Simulation summary

We ran r2SCAN+rVV10 on wurtz-stannite Cu2MgSiS4(110) with a WC-type MoP(10-10) overlayer (remark: this method failed a lab check: work of separation) and found that its work of separation per unit area is 0.613 J/m^2.

We ran r2SCAN+rVV10 on orthorhombic PtF4(010) with a cubic ZrIr3(111) overlayer, lattice match 2 (remark: this method failed a lab check: work of separation) and found that its work of separation per unit area is 3.33 J/m^2.

We ran DFT-r2SCAN on CuHf on amorphous Al2O3 (remark: a learned potential made the glass) and found that its vacuum work function of the separated metal slab is 3.64 eV and its unrelaxed work of separation is 2.78 J/m^2.

We ran a dielectric-dependent hybrid + SOC on a BaTiO3/Ba0.5Sr0.5Hf0.25Ti0.75O3 heterostructure, coherently strained to (001)-oriented SrTiO3 (remark: this method failed a lab check: barrier for electrons) and found that its CBO (Ba0.5Sr0.5Hf0.25Ti0.75O3 relative to BaTiO3) is -0.0917 eV.

We ran r2SCAN+rVV10 on tetragonal LaOCl(001) with a rhombohedral RbLuSe2(10-11) overlayer, lattice match 2 and found that its work of separation per unit area is 0.263 J/m^2, its minimum interfacial distance is 2.92 Å and its interfacial dipole is -1.11 eV.

We ran DFT-r2SCAN on the (111) surface plane of Co6GaSn (P4/mmm, #123) and found that its work function is 4.40 eV.

We ran r2SCAN+rVV10 on orthorhombic LaYO3(100) with a cubic PtP2(100) overlayer and found that its work of separation per unit area is 1.50 J/m^2, its minimum interfacial distance is 1.63 Å and its interfacial dipole is 2.10 eV.

We ran r2SCAN+rVV10 with HSE06 band edges on hexagonal MoTe2(0001) covered by trigonal CaCd2Sb2(0001) and found that its VBO (CaCd2Sb2 relative to MoTe2) is 1.20 eV and its CBO (CaCd2Sb2 relative to MoTe2) is 0.574 eV.

We ran r2SCAN+rVV10 on cubic CdSe(110) with an orthorhombic MoO3(100) overlayer and found that its work of separation per unit area is 0.227 J/m^2, its minimum interfacial distance is 2.77 Å and its interfacial dipole is 0.935 eV.

When the 2D heterostructure MgI2/WSi2N4 is calculated with HSE06 with r2SCAN's spin-orbit shift, the calculated band gap of WSi2N4 is 2.73 eV and the calculated band gap of MgI2 is 4.25 eV.

We ran DFT-HSE06 on Tl2ZrO3 (Pnma) and found that its calculated smallest direct gap is 2.64 eV.

We ran r2SCAN+rVV10 on TaN-terminated ε-Fe2N-type Ta2N(−12−11) with an Ag(001) overlayer and found that its interface separation energy is 2.73 J/m^2, its adhesion energy W_ad (capped at twice the metal's surface energy) is 2.59 J/m^2, its equilibrium contact angle is 0 degrees and its metal–substrate distance is 2.16 Å.